{"compound": "SrPt₂ZnAl", "space_group": "I-4m2", "method": "PBEsol", "density of states N(E) averaged over approximately EF ± 0.2 eV [states/eV per atom]": 0.407, "GH [GPa]": 25.73, "VRH-averaged elastic modulus E [GPa]": 71.22, "elastic stiffness constant C11 [GPa]": 125.0, "elastic stiffness constant C12 [GPa]": 74.48, "elastic stiffness constant C13 [GPa]": 98.16}
{"compound": "TiSiO4", "space_group": "Cmmm", "method": "rMS-RPBEl", "cell volume per atom [Å^3/atom]": 9.4}
{"compound": "EuGe2-type barium disilicide", "method": "rMS-RPBEl", "density of states N(E) averaged over approximately EF ± 0.2 eV [states/eV per atom]": 0.271, "avg. Fermi velocity vF [10⁵ m/s]": 5.628}
{"compound": "Ca₂LaBiO₆", "space_group": "C2/m", "method": "r2SCAN", "remark": "without LO-TO splitting", "highest optical phonon frequency at Γ [1/cm]": 639}
{"compound": "LaAlTa2O8", "space_group": "P2/m", "method": "MACE-MPA-0 (machine-learned potential)", "ΔEf [eV atom⁻¹]": -3.10}
{"compound": "Ta₂CrMn₂Co", "space_group": "C2/m", "method": "PBEsol+SOC", "density of states N(E) averaged over approximately EF ± 0.4 eV [states/eV per atom]": 1.251, "excess enthalpy over a mechanical mixture of R-3m Ta₂CrMn₃ and R-3m Ta₂CrCo₃ [meV per atom]": -11.18}
{"compound": "SrMgPd₂", "space_group": "R-3m", "method": "HSE06", "θD from the mean sound velocity [K]": 231.9}
{"compound": "CaIn₂TiO₆", "space_group": "R3", "method": "rev-vdW-DF2", "remark": "doubtful: it includes the strain energy of another functional's geometry", "ΔEf [eV atom⁻¹]": -2.48}